Simulation summary

- Hf2NbWC4 (space group C2/m): MACE-MPA-0 (machine-learned potential) VRH shear modulus G 195.5 GPa, VRH Young's modulus 489.2 GPa, Poisson's ratio ν_H in the Hill approximation 0.251, longitudinal wave speed c_L in a polycrystal 6.928 km/s, transverse wave speed c_T in a polycrystalline solid 3.995 km/s, Θ_D (elastic) 584.2 K
- YGaF6 (space group Fm-3m): SevenNet-l3i5 (machine-learned potential) VRH shear modulus G 37.76 GPa, VRH Young's modulus 99.48 GPa, elastic stiffness coefficient c11 223.6 GPa, elastic stiffness coefficient c12 24.19 GPa, elastic stiffness coefficient c44 17.01 GPa, Poisson's ratio ν_H in the Hill approximation 0.317
- MgCd3TeSe3 (space group R3m): HSE06 VRH shear modulus G 15.87 GPa, VRH Young's modulus 42.79 GPa, ΔH_mix relative to MgCd3Te4 (P-43m) and MgCd3Se4 (P-43m) 12.51 meV atom⁻¹, Poisson's ratio ν_H in the Hill approximation 0.348, longitudinal wave speed c_L in a polycrystal 3.672 km/s, transverse wave speed c_T in a polycrystalline solid 1.773 km/s
- Mg3Y3AuCu2 (space group P-62m): PET-OMAD-S (machine-learned potential) VRH shear modulus G 20.98 GPa, VRH Young's modulus 56.65 GPa, elastic stiffness coefficient c11 87.67 GPa, elastic stiffness coefficient c12 48.55 GPa, elastic stiffness coefficient c13 55.03 GPa, elastic stiffness coefficient c33 74.91 GPa
- RuNi2Cu2Al5 (space group Amm2): SevenNet-l3i5 (machine-learned potential) VRH shear modulus G 37.33 GPa, VRH Young's modulus 103.7 GPa, Poisson's ratio ν_H in the Hill approximation 0.388, longitudinal wave speed c_L in a polycrystal 5.726 km/s, transverse wave speed c_T in a polycrystalline solid 2.446 km/s, Θ_D (elastic) 352.0 K
- Ba4IrRh3Sb4F4 (space group I-42m): PET-MAD-S 1.6 (machine-learned potential) VRH shear modulus G 20.64 GPa, VRH Young's modulus 54.96 GPa, highest Γ-point phonon frequency of the simulation cell 277.9 cm^-1, ΔH_mix relative to BaRhSbF (P4/nmm) and BaIrSbF (P4/nmm) -2.127 meV atom⁻¹, Poisson's ratio ν_H in the Hill approximation 0.331, longitudinal wave speed c_L in a polycrystal 3.341 km/s
- AlGaPbBr6 (space group R3): LDA VRH shear modulus G 7.92 GPa, VRH Young's modulus 21.08 GPa, elastic stiffness coefficient c11 35.14 GPa, elastic stiffness coefficient c12 14.66 GPa, elastic stiffness coefficient c13 13.10 GPa, elastic stiffness coefficient c33 34.15 GPa
- Co4AgAl5 (space group P4/mmm): PET-OMat-S (machine-learned potential) VRH shear modulus G 77.12 GPa, VRH Young's modulus 196.2 GPa, elastic stiffness coefficient c11 243.1 GPa, elastic stiffness coefficient c12 99.01 GPa, elastic stiffness coefficient c13 108.2 GPa, elastic stiffness coefficient c33 184.5 GPa
- Cs4H2FBr (space group Pmmm): PBEsol VRH shear modulus G 7.09 GPa, VRH Young's modulus 18.17 GPa, highest Γ-point phonon frequency of the simulation cell 613.8 cm^-1, Poisson's ratio ν_H in the Hill approximation 0.282, longitudinal wave speed c_L in a polycrystal 2.482 km/s, transverse wave speed c_T in a polycrystalline solid 1.367 km/s
- Ti4SbN2S (space group P-6m2): PET-MAD-S 1.6 (machine-learned potential) VRH shear modulus G 78.22 GPa, VRH Young's modulus 199.6 GPa, elastic stiffness coefficient c11 245.9 GPa, elastic stiffness coefficient c12 103.4 GPa, elastic stiffness coefficient c13 84.56 GPa, elastic stiffness coefficient c33 301.8 GPa
- VFe2Sn2Pb (space group Cmmm): PET-OMat-S (machine-learned potential) VRH shear modulus G 60.94 GPa, VRH Young's modulus 147.2 GPa, highest Γ-point phonon frequency of the simulation cell 282.1 cm^-1, ΔH_mix relative to VFe2Sn3 (Cmmm) and VFe2Pb3 (Cmmm) -13.76 meV atom⁻¹, Poisson's ratio ν_H in the Hill approximation 0.208, longitudinal wave speed c_L in a polycrystal 4.335 km/s
- Ti2SnN (space group R3m): PET-MAD-S 1.6 (machine-learned potential) VRH shear modulus G 81.15 GPa, VRH Young's modulus 202.6 GPa, elastic stiffness coefficient c11 232.5 GPa, elastic stiffness coefficient c12 75.35 GPa, elastic stiffness coefficient c13 86.51 GPa, elastic stiffness coefficient c33 247.4 GPa
- Co4Pd3Pt2Ni4 (space group Cm): EAM (force field) VRH shear modulus G 53.24 GPa, VRH Young's modulus 145.9 GPa, highest Γ-point phonon frequency of the simulation cell 257.3 cm^-1, ΔH_mix relative to Co4Pt5Ni4 (I4/m) and Co4Pd5Ni4 (I4/m) 19.05 meV atom⁻¹, Poisson's ratio ν_H in the Hill approximation 0.370, longitudinal wave speed c_L in a polycrystal 4.639 km/s
- Ti5PdSb2 (space group I4/mcm): SevenNet-l3i5 (machine-learned potential) VRH shear modulus G 30.66 GPa, VRH Young's modulus 84.49 GPa, elastic stiffness coefficient c11 180.4 GPa, elastic stiffness coefficient c12 116.4 GPa, elastic stiffness coefficient c13 69.89 GPa, elastic stiffness coefficient c33 172.9 GPa
- Pt3B2 (space group R-3c): PET-OMAD-S (machine-learned potential) VRH shear modulus G 83.48 GPa, VRH Young's modulus 225.9 GPa, elastic stiffness coefficient c11 365.2 GPa, elastic stiffness coefficient c12 216.3 GPa, elastic stiffness coefficient c13 218.5 GPa, elastic stiffness coefficient c33 289.7 GPa
- CuGa2PS2 (space group I-4m2): r²SCAN VRH shear modulus G 43.75 GPa, VRH Young's modulus 112.2 GPa, elastic stiffness coefficient c11 158.2 GPa, elastic stiffness coefficient c12 35.22 GPa, elastic stiffness coefficient c13 66.11 GPa, elastic stiffness coefficient c33 121.7 GPa
- Mg3ScRu2Ir2Zn4 (space group Cm): PET-OMat-S (machine-learned potential) VRH shear modulus G 45.87 GPa, VRH Young's modulus 122.0 GPa, highest Γ-point phonon frequency of the simulation cell 323.0 cm^-1, ΔH_mix relative to Mg2RuIrZn2 (Amm2) and Sc2RuIrZn2 (Amm2) -18.43 meV atom⁻¹, Poisson's ratio ν_H in the Hill approximation 0.330, longitudinal wave speed c_L in a polycrystal 4.552 km/s
- VSnO4 (space group Cmmm): r²SCAN VRH shear modulus G 117.0 GPa, VRH Young's modulus 300.9 GPa, largest on-site spin moment 0.884 μB, Poisson's ratio ν_H in the Hill approximation 0.286, longitudinal wave speed c_L in a polycrystal 8.121 km/s, transverse wave speed c_T in a polycrystalline solid 4.445 km/s
- Fe2CoPd3Ni2 (space group R3m): MACE-MPA-0 (machine-learned potential) VRH shear modulus G 66.21 GPa, VRH Young's modulus 175.8 GPa, elastic stiffness coefficient c11 274.1 GPa, elastic stiffness coefficient c12 126.0 GPa, elastic stiffness coefficient c13 106.8 GPa, elastic stiffness coefficient c33 305.2 GPa
- SrMgPt2Zn (space group I-4m2): PET-MAD-S 1.6 (machine-learned potential) VRH shear modulus G 30.67 GPa, VRH Young's modulus 81.73 GPa, elastic stiffness coefficient c11 111.4 GPa, elastic stiffness coefficient c12 51.68 GPa, elastic stiffness coefficient c13 69.85 GPa, elastic stiffness coefficient c33 138.8 GPa
- MnFe4PdNi4 (space group P4mm): SevenNet-0 (machine-learned potential) VRH shear modulus G 59.88 GPa, VRH Young's modulus 162.4 GPa, elastic stiffness coefficient c11 283.0 GPa, elastic stiffness coefficient c12 100.3 GPa, elastic stiffness coefficient c13 163.6 GPa, elastic stiffness coefficient c33 281.1 GPa
- Ti2TaMoCo12 (space group Fmm2): EAM (force field) VRH shear modulus G 44.72 GPa, VRH Young's modulus 123.3 GPa, highest Γ-point phonon frequency of the simulation cell 320.1 cm^-1, ΔH_mix relative to TiMoCo6 (Pmm2) and TiTaCo6 (Pmm2) -0.998 meV atom⁻¹, Poisson's ratio ν_H in the Hill approximation 0.379, longitudinal wave speed c_L in a polycrystal 5.038 km/s
- Ag2In2SeTe3 (space group C2): PBEsol VRH shear modulus G 14.37 GPa, VRH Young's modulus 39.09 GPa, highest Γ-point phonon frequency of the simulation cell 188.7 cm^-1, Poisson's ratio ν_H in the Hill approximation 0.360, longitudinal wave speed c_L in a polycrystal 3.314 km/s, transverse wave speed c_T in a polycrystalline solid 1.551 km/s
- MgLa2N2 (space group I4/mmm): PET-OMat-S (machine-learned potential) VRH shear modulus G 48.93 GPa, VRH Young's modulus 122.3 GPa, elastic stiffness coefficient c11 155.5 GPa, elastic stiffness coefficient c12 58.97 GPa, elastic stiffness coefficient c13 51.81 GPa, elastic stiffness coefficient c33 109.8 GPa
- MgZn3C4N8 (space group R-3m): PET-OMat-S (machine-learned potential) VRH shear modulus G 30.29 GPa, VRH Young's modulus 82.32 GPa, elastic stiffness coefficient c11 126.1 GPa, elastic stiffness coefficient c12 48.78 GPa, elastic stiffness coefficient c13 66.97 GPa, elastic stiffness coefficient c33 356.9 GPa
- Rh4InSe8 (space group F-43m): PET-OMAD-S (machine-learned potential) VRH shear modulus G 19.53 GPa, VRH Young's modulus 52.87 GPa, elastic stiffness coefficient c11 76.91 GPa, elastic stiffness coefficient c12 51.67 GPa, elastic stiffness coefficient c44 26.17 GPa, Poisson's ratio ν_H in the Hill approximation 0.353
- BaSb2O6 (space group P-31m): HSE06 VRH shear modulus G 44.69 GPa, VRH Young's modulus 116.3 GPa, elastic stiffness coefficient c11 221.6 GPa, elastic stiffness coefficient c12 103.5 GPa, elastic stiffness coefficient c13 49.23 GPa, elastic stiffness coefficient c33 108.6 GPa
- Rb3KGa4H4 (space group Pm): SevenNet-l3i5+D3(BJ) (machine-learned potential) VRH shear modulus G 11.43 GPa, VRH Young's modulus 30.52 GPa, highest Γ-point phonon frequency of the simulation cell 1488 cm^-1, ΔH_mix relative to KGaH (R-3m) and RbGaH (R-3m) 0.733 meV atom⁻¹, Poisson's ratio ν_H in the Hill approximation 0.335, longitudinal wave speed c_L in a polycrystal 3.608 km/s
- Pb5S4Se (space group I4/m): PET-MAD-S 1.6 (machine-learned potential) VRH shear modulus G 25.88 GPa, VRH Young's modulus 67.05 GPa, elastic stiffness coefficient c11 112.6 GPa, elastic stiffness coefficient c12 32.62 GPa, elastic stiffness coefficient c13 18.71 GPa, elastic stiffness coefficient c33 126.5 GPa
- Zr2Ru2IrRh3 (space group Fmmm): MACE-MPA-0 (machine-learned potential) VRH shear modulus G 99.11 GPa, VRH Young's modulus 258.3 GPa, highest Γ-point phonon frequency of the simulation cell 201.4 cm^-1, ΔH_mix relative to ZrRuIr2 (P4/mmm) and ZrRuRh2 (P4/mmm) -1.268 meV atom⁻¹, Poisson's ratio ν_H in the Hill approximation 0.303, longitudinal wave speed c_L in a polycrystal 5.475 km/s
- LaY2Fe8Ni (space group R3m): MACE-MPA-0 (machine-learned potential) VRH shear modulus G 46.13 GPa, VRH Young's modulus 121.1 GPa, highest Γ-point phonon frequency of the simulation cell 227.1 cm^-1, ΔH_mix relative to LaY2Ni9 (R-3m) and LaY2Fe9 (R-3m) 19.11 meV atom⁻¹, Poisson's ratio ν_H in the Hill approximation 0.313, longitudinal wave speed c_L in a polycrystal 4.866 km/s
- Mg4Rh5Ge (space group P4/mmm): PET-OMAD-S (machine-learned potential) VRH shear modulus G 65.53 GPa, VRH Young's modulus 168.9 GPa, elastic stiffness coefficient c11 214.3 GPa, elastic stiffness coefficient c12 104.9 GPa, elastic stiffness coefficient c13 95.75 GPa, elastic stiffness coefficient c33 184.7 GPa